[vdW-DF-cx] Bi₂AgLa [P4/nmm]: DOS within ~0.2 eV of EF = 0.329 states/eV per atom
[vdW-DF-cx] AlPd [P2₁3]: DOS within ~0.2 eV of EF = 0.269 states/eV per atom
[PBEsol] rock-salt ZnTe [Fm-3m]: DOS within ~0.2 eV of EF = 0.503 states/eV per atom, Fermi velocity averaged over the Fermi surface = 6.767 10⁵ m/s
[SCAN] Nb2VMo [F-43m]: DOS within ~0.2 eV of EF = 1.176 states/eV per atom, Fermi velocity averaged over the Fermi surface = 4.955 10⁵ m/s